Calculated properties

Compound; Space group; System; Functional; Remark; A_iso(⁶⁹Ga) [MHz]; Dipolar hyperfine coupling T(⁶⁹Ga) (A∥ = A_iso + 2T) [MHz]
wurtzite GaN; P63mc; Al on Ga's site next to interstitial N, charge +2, spin 1/2, about C1 symmetry, nucleus: Ga with 4 N at 1.89 to 2.06 Å, 2.84 Å from the atom with the most spin; PBEsol on HSE06 geometries; the isotropic part lacks core polarization; 117; 25.7